Simulation summary

According to r²SCAN, ilmenite NaBiO3 (R-3) has a magnetic moment per atom of 0.00 μB per atom.
At the r²SCAN level, Pd₄InSb (palladium indium antimonide) (Pnma) shows a bulk modulus K of 131 GPa.
At the r²SCAN level, Dy₃₀O₄₃(SO₂) (P1̄) (spin-restricted) shows a ΔE_f of -3.80 eV per atom.
According to r²SCAN, Fe₃Al₂Ge (iron aluminum germanide) (P3̄m1) has a modulus of rigidity of 56 GPa and a modulus of elasticity in tension of 144 GPa.